crystal & space group & functional & states at Fermi level with spin-orbit coupling [per eV per atom] \\
\hline
rhombohedral PtY8Se4S3 & R-3m & r2SCAN & 0.28 \\